{"compound": "MoO3-II", "space_group": "P21/m", "system": "Y substituting for Mo, 1 in 8", "method": "r2SCAN+rVV10", "cell spin magnetic moment [μB]": 3, "maximum local spin moment [μB]": 1.554}
{"compound": "MnAsS₄", "system": "neutral S antisite on the As site in a sheet, 36-atom supercell", "method": "r²SCAN", "DOS within ~0.4 eV of EF [states/eV per atom]": 0.177, "near-EF spin polarization [%]": 11.36, "cell spin magnetic moment [μB]": 13.9, "maximum local spin moment [μB]": 2.810}
{"compound": "SnSb2Te4", "space_group": "R-3m", "system": "Ta substituting for Sn, 1 in 4", "method": "TASK", "computed maximum bandgap in the neighbourhood of the Fermi energy [eV]": 0.273, "computed E_gap (HOMO-LUMO) [eV]": 0.111}
{"compound": "V₄CrMn", "space_group": "P4/mmm", "system": "(110) slab, 8.1-Å-thick slab", "method": "HSE12s", "workfunction [eV]": 4.80}
{"compound": "Zn₃STeSe", "space_group": "Cc", "method": "PET-MAD-S 1.6 (machine-learned potential)", "V/N [A^3/atom]": 23.4}
{"compound": "Zr3Fe2Ir", "space_group": "P4/mmm", "method": "HISS", "computed band gap Eg [eV]": 0.00}
{"compound": "La₂Pt₈P", "space_group": "Cm", "system": "neutral La antisite on the Pt site (site 2 of 5), 33-atom supercell", "method": "r²SCAN", "DOS within ~0.4 eV of EF [states/eV per atom]": 0.477}
{"compound": "Heusler VRu₂Ga", "system": "neutral vanadium antisite on the Ga site, 32-atom supercell", "method": "SOGGA", "DOS within ~0.4 eV of EF [states/eV per atom]": 0.449}